Calculated properties

Calculations on the [Sr(NO$_{3}$)(H$_{2}$O)$_{8}$]⁺ cation in water (capped square antiprismatic, singlet, ligand bound by 1 O; ligand, in any protonation state: nitrate) with ωB97M-V/SMD//B3LYP-D4 with no outer waters yield a Sr–O(ligand) Wiberg bond index of 0.05, a lowest Wiberg index between strontium and an aqua ligand of 0.04 and a greatest Sr–O$_{w}$ Wiberg index among the water ligands of 0.05.